freestanding (101)-oriented tetragonal ZrO2 (P42/nmc) thin film with a thickness of 6 cation layers, bare surfaces, dopants in the topmost cation plane, 1 Ta_Zr and 1 N_O per 45 Å² cell, indexing cell 3.6 × 3.6 × 5.2 Å | one-shot HSE06 on r2SCAN+rVV10 orbitals and geometries (remark: not checked against measurements) | solution energy (taking up monoclinic TaON and giving off monoclinic ZrO2) 0.372 eV per Ta